Calculated properties

AlHf3N (No. 63), In-for-Al substitution, sublattice concentration 1/6 | DFT-HSE06 | density of electronic states g(E) within roughly 0.4 eV on either side of the Fermi level 0.376 states/eV per atom